## monoclinic HfO2 (P21/c), Mg on Hf's site next to Ta on Hf's site, in its lowest form at each charge
r2SCAN results
remark: not checked against measurements
lowest principal value of the force dipole tensor at defect charge q = -1, Fermi level at the top of the valence band (positive when it dilates the crystal): -8.4 eV
intermediate principal double-force moment of the defect (elastic dipole, positive = expansive), charge -1, Fermi level at the top of the valence band: -4.6 eV
largest elastic dipole eigenvalue at charge -1, Fermi energy at the valence-band maximum (positive if the lattice expands): -1.2 eV

## Si, aluminum–antimony complex (Al_Si–Sb_Si), ground-state structure at each charge state q
DD-r2SCAN results
lowest eigenvalue of the elastic dipole tensor in charge state 0 (positive for lattice expansion): 9.5 eV
intermediate principal elastic dipole component, charge 0 (sign convention: positive = expansive): 10.4 eV
maximum eigenvalue of the elastic dipole tensor Pij for q = 0 (positive = expansive): 10.4 eV

## 4H-SiC, titanium–vacancy complex (Ti_Si–V_Si), ground-state structure at each charge state q
DD-r2SCAN results
remark: not checked against measurements
lowest principal value of the force dipole tensor at defect charge q = -2, Fermi level at the top of the valence band (positive when it dilates the crystal): 7.7 eV
intermediate principal double-force moment of the defect (elastic dipole, positive = expansive), charge -2, Fermi level at the top of the valence band: 12.6 eV
largest elastic dipole eigenvalue at charge -2, Fermi energy at the valence-band maximum (positive if the lattice expands): 15.3 eV

## GaN (gallium nitride), arsenic–lithium complex (As_N–Li_Ga), ground-state structure at each charge state q
DD-r2SCAN results
remark: not checked against measurements
lowest principal value of the force dipole tensor at defect charge q = -2, Fermi level at the top of the valence band (positive when it dilates the crystal): 19.9 eV
intermediate principal double-force moment of the defect (elastic dipole, positive = expansive), charge -2, Fermi level at the top of the valence band: 19.9 eV
largest elastic dipole eigenvalue at charge -2, Fermi energy at the valence-band maximum (positive if the lattice expands): 22.8 eV

## ZnTe (zinc telluride), phosphorus–hydrogen complex (P_Te–H_i), ground-state structure at each charge state q
HSE06 results
remark: the pair may not be bound; not checked against measurements
lowest principal value of the force dipole tensor at defect charge q = -2, Fermi level at the top of the valence band (positive when it dilates the crystal): -4.9 eV
intermediate principal double-force moment of the defect (elastic dipole, positive = expansive), charge -2, Fermi level at the top of the valence band: -3.7 eV
largest elastic dipole eigenvalue at charge -2, Fermi energy at the valence-band maximum (positive if the lattice expands): -3.0 eV

## β-Si3N4, hafnium–hafnium complex (Hf_Si–Hf_Si), ground-state structure at each charge state q
DD-r2SCAN results
remark: not checked against measurements
lowest eigenvalue of the elastic dipole tensor in charge state 0 (positive for lattice expansion): 28.9 eV
intermediate principal elastic dipole component, charge 0 (sign convention: positive = expansive): 37.8 eV
maximum eigenvalue of the elastic dipole tensor Pij for q = 0 (positive = expansive): 52.3 eV

## C (Fd-3m), S on C's site next to S on C's site, in its lowest form at each charge
HSE06 results
lowest principal value of the force dipole tensor at defect charge q = +2, Fermi level at the top of the valence band (positive when it dilates the crystal): 47.6 eV
intermediate principal double-force moment of the defect (elastic dipole, positive = expansive), charge +2, Fermi level at the top of the valence band: 47.6 eV
largest elastic dipole eigenvalue at charge +2, Fermi energy at the valence-band maximum (positive if the lattice expands): 57.2 eV

## GaP (gallium phosphide), zinc–vacancy complex (Zn_Ga–V_Ga), in the lowest-energy configuration along its migration path
r2SCAN results
remark: the pair may not be bound; a rival form or path lies close; not checked against measurements
lowest principal value of the force dipole tensor at defect charge q = -4, Fermi level at the top of the valence band (positive when it dilates the crystal): -6.2 eV
intermediate principal double-force moment of the defect (elastic dipole, positive = expansive), charge -4, Fermi level at the top of the valence band: -5.8 eV
largest elastic dipole eigenvalue at charge -4, Fermi energy at the valence-band maximum (positive if the lattice expands): -5.5 eV

## zircon-type HfSiO4, lanthanum–silicon complex (La_Hf–Si_Hf), ground-state structure at each charge state q
r2SCAN results
remark: the supercell may bias an open shell's anisotropy; not checked against measurements
lowest principal value of the force dipole tensor at defect charge q = -2, Fermi level at the top of the valence band (positive when it dilates the crystal): 27.2 eV
intermediate principal double-force moment of the defect (elastic dipole, positive = expansive), charge -2, Fermi level at the top of the valence band: 31.4 eV
largest elastic dipole eigenvalue at charge -2, Fermi energy at the valence-band maximum (positive if the lattice expands): 33.9 eV

## α-quartz GeO2, aluminum–nitrogen complex (Al_Ge–N_O), ground-state structure at each charge state q
HSE06 results
remark: the supercell may bias an open shell's anisotropy; not checked against measurements
lowest eigenvalue of the elastic dipole tensor in charge state 0 (positive for lattice expansion): 0.5 eV
intermediate principal elastic dipole component, charge 0 (sign convention: positive = expansive): 2.1 eV
maximum eigenvalue of the elastic dipole tensor Pij for q = 0 (positive = expansive): 4.4 eV

## alpha-Al2O3, carbon–chlorine complex (C_O–Cl_O), ground-state structure at each charge state q
DD-r2SCAN results
remark: the supercell may bias an open shell's anisotropy; not checked against measurements
lowest eigenvalue of the elastic dipole tensor in charge state 0 (positive for lattice expansion): 21.5 eV
intermediate principal elastic dipole component, charge 0 (sign convention: positive = expansive): 30.7 eV
maximum eigenvalue of the elastic dipole tensor Pij for q = 0 (positive = expansive): 37.8 eV

## cubic In2O3, tin–vacancy complex (Sn_In–V_In), ground-state structure at each charge state q
HSE06 results
remark: not checked against measurements
lowest principal value of the force dipole tensor at defect charge q = -2, Fermi level at the top of the valence band (positive when it dilates the crystal): 1.3 eV
intermediate principal double-force moment of the defect (elastic dipole, positive = expansive), charge -2, Fermi level at the top of the valence band: 3.3 eV
largest elastic dipole eigenvalue at charge -2, Fermi energy at the valence-band maximum (positive if the lattice expands): 8.1 eV

## zircon-type ZrSiO4, phosphorus–vacancy complex (P_Si–V_O), ground-state structure at each charge state q
r2SCAN results
remark: the supercell may bias an open shell's anisotropy; not checked against measurements
lowest eigenvalue of the elastic dipole tensor in charge state 0 (positive for lattice expansion): -3.9 eV
intermediate principal elastic dipole component, charge 0 (sign convention: positive = expansive): -0.7 eV
maximum eigenvalue of the elastic dipole tensor Pij for q = 0 (positive = expansive): 1.4 eV

## AlN (aluminum nitride), lithium–sulfur complex (Li_Al–S_N), ground-state structure at each charge state q
DD-r2SCAN results
remark: not checked against measurements
lowest principal value of the force dipole tensor at defect charge q = -1, Fermi level at the top of the valence band (positive when it dilates the crystal): 10.5 eV
intermediate principal double-force moment of the defect (elastic dipole, positive = expansive), charge -1, Fermi level at the top of the valence band: 21.3 eV
largest elastic dipole eigenvalue at charge -1, Fermi energy at the valence-band maximum (positive if the lattice expands): 22.4 eV

## zinc-blende SiGe (F-43m), Ni on Si's site, an ordered alloy, in its lowest form at each charge
DD-r2SCAN results
remark: not checked against measurements
lowest principal value of the force dipole tensor at defect charge q = +1, Fermi level at the top of the valence band (positive when it dilates the crystal): -4.6 eV
intermediate principal double-force moment of the defect (elastic dipole, positive = expansive), charge +1, Fermi level at the top of the valence band: -4.6 eV
largest elastic dipole eigenvalue at charge +1, Fermi energy at the valence-band maximum (positive if the lattice expands): 2.1 eV

## Si2N2O (Cmc21), antimony at an interstitial site, in the lowest-energy configuration along its migration path
HSE06 results
remark: a rival form or path lies close; not checked against measurements
lowest principal value of the force dipole tensor at defect charge q = -1, Fermi level at the top of the valence band (positive when it dilates the crystal): 8.0 eV
intermediate principal double-force moment of the defect (elastic dipole, positive = expansive), charge -1, Fermi level at the top of the valence band: 12.2 eV
largest elastic dipole eigenvalue at charge -1, Fermi energy at the valence-band maximum (positive if the lattice expands): 35.9 eV